With PBE+D3(BJ), we obtain for Nb2WMoSe8 (Imm2) a ΔEf of -0.72 eV per atom. Calculations on orthorhombic ordered Al0.5Ga0.5As0.5P0.5 (Pmm2) (biaxially strained by +1.2% in the (010) plane) with r2SCAN yield a unit-cell parameter a of 3.983 Å, a b of 3.912 Å, a length of lattice vector c of 11.27 Å, a D_calc of 3.832 g/cm³, a ⟨dNN⟩ of 2.413 Å and a minimum distance from As to its nearest neighbors of 2.447 Å. Calculations on rhombohedral Ga1 O6 Sc3 (R3) with SevenNet-l3i5+D3(BJ) (machine-learned potential) yield a volume of 11.2 A^3/atom. With PBEsol, we obtain for orthorhombic Fe1 Mn1 Ni5 Pd1 (Immm) (biaxially strained by +2.4% in the (010) plane) a N(E) within ~0.2 eV of EF of 0.760 states/eV per atom, a spin polarization near EF of -40.42 %, a highest spin moment of any atom of 3.263 μ_B, a total energy per atom referenced to zero strain of 15.56 meV/atom and a direction-averaged in-plane stress σip (positive for tension) of 8.968 GPa.